compound & space group & case & theory & remark & result \\
\hline
W$_{2}$Pt$_{3}$ & I4/mmm, tetragonal & on the lattice of Cr2Pt3 & HSE06 & doubtful: it relaxed to a cell whose proportions differ from the given one's by over 8% & N(E) within ~0.2 eV of E$_{F}$ 0.560 states/eV per atom \\
BaSrZn2O4 & Pmn21 & - & r2SCAN+D4 & doubtful: it includes the strain energy of another functional's geometry & heat of formation -2.3 eV/atom \\
Li$_{2}$InAlSeS$_{3}$ & P1, triclinic & - & MACE-MPA-0 (machine-learned potential) & - & atomic volume 23 Å³/atom \\
Pb$_{2}$TeSe$_{6}$ & C2/m, monoclinic & - & EV93 & doubtful & N(E) within ~0.4 eV of E$_{F}$ 0.281 states/eV per atom \\
K$_{4}$Li$_{4}$TeSe$_{3}$ & Pm, monoclinic & - & PBEsol & - & hole effective mass (harmonic mean over directions) 0.670 m_e; shear modulus (VRH average) 14.78 GPa; modulus of elasticity (Hill average) 36.56 GPa; Γ-point frequency of the computational cell's topmost phonon branch 327.9 cm^-1; energy relative to the composition-weighted average of KLiTe and KLiSe in their Pnma forms 8.705 meV/atom; ν$_{H}$ 0.237 \\
strontium hexafluorosilicate & Fm$\bar{3}$m, cubic & - & r²SCAN & - & heat of formation -3.7 eV/atom \\
CaSc2AlO & P4/mmm & - & HSE12s & - & elastic tensor component C$_{33}$ 166.5 GPa; elastic tensor component C$_{44}$ 68.00 GPa; ν$_{H}$ 0.220; longitudinal sound speed in the polycrystalline material 7.342 km s⁻¹; polycrystalline shear wave velocity 4.401 km s⁻¹; Debye temperature from elastic constants 550.3 K \\
BaCuZnIn & R3m, rhombohedral & - & r²SCAN & - & atomic volume 26 Å³/atom \\
Hf3RuCN3 & Pm-3m & - & RPA@r2SCAN & - & heat of formation -1.1 eV/atom \\
Cr$_{2}$O & P$\bar{3}$m1, trigonal & on the lattice of V2O & PBEsol & without LO-TO splitting & maximum zone-center phonon frequency (no LO-TO splitting) 329 cm^-1 \\
In$_{5}$P$_{4}$Sb & R3m, rhombohedral & - & PBEsol & - & elastic tensor component C$_{44}$ 24.15 GPa; ν$_{H}$ 0.302; empirical Vickers hardness estimate 4.115 GPa; longitudinal sound speed in the polycrystalline material 4.373 km s⁻¹; polycrystalline shear wave velocity 2.329 km s⁻¹; Debye temperature from elastic constants 257.9 K \\
Ti$_{2}$GaN & R$\bar{3}$m, rhombohedral & +0.75% shear strain between [1-100] and [0001] & r²SCAN & - & lowest optical phonon frequency at Γ (imaginary shown as negative) 131.4 cm^-1 \\
ordered MgSe0.125S0.125Te0.75 & Pm & -1% uniaxial strain along [010] & PET-MAD-S 1.6+D3(BJ) (machine-learned potential) & - & energy difference ΔE with respect to the unstrained lattice 0.395 meV/atom; stress along the uniaxial loading direction (positive for tension) -0.417 GPa \\
Ti$_{2}$PtPdIn$_{2}$ & P$\bar{6}$m2, hexagonal & - & BEEF-vdW & - & N(E) within ~0.2 eV of E$_{F}$ 0.811 states/eV per atom \\
LaAlSeS & Pm & +1.6% biaxial strain in the (001) plane & HSE06 & - & d$_{max}$ from La to its first coordination shell 3.196 Å \\
titanium orthosilicate & Cmmm, orthorhombic & at 5 GPa & PBE0 & - & calculated minimum direct band gap 3.444 eV \\
ZrNbRu & I4mm, tetragonal & - & LDA & - & N(E) within ~0.2 eV of E$_{F}$ 0.448 states/eV per atom; average v$_{F}$ 5.426 10⁵ m/s \\
K2CdBr2Cl2 & C2/m & - & LDA & - & heat of formation -1.7 eV/atom \\
W2Mo4RuIr & Pmmm & - & vdW-DF2 & - & N(E) within ~0.2 eV of E$_{F}$ 1.148 states/eV per atom \\
Ba$_{3}$HfSnPbO$_{9}$ & P3m1, trigonal & - & MACE-MPA-0+D3(BJ) (machine-learned potential) & - & heat of formation -2.7 eV/atom \\
LuAuSi & P6$_{3}$/mmc, hexagonal & - & MACE-MPA-0 (machine-learned potential) & - & shear modulus (VRH average) 45.28 GPa; modulus of elasticity (Hill average) 117.8 GPa; elastic tensor component C$_{11}$ 194.8 GPa; elastic tensor component C$_{12}$ 89.07 GPa; elastic tensor component C$_{13}$ 72.45 GPa; elastic tensor component C$_{33}$ 97.58 GPa \\
potassium aluminate & P$\bar{3}$m1, trigonal & - & PBEsol & - & calculated E$_{g}$ 4.6 eV \\
CaMg$_{2}$Bi$_{2}$ & P$\bar{3}$m1, trigonal & at 0.5 GPa & PBEsol & without LO-TO splitting & maximum zone-center phonon frequency (no LO-TO splitting) 236 cm^-1 \\
Cd$_{4}$SSe$_{2}$Te & Pmm2, orthorhombic & - & LDA & - & calculated minimum direct band gap 0.213 eV \\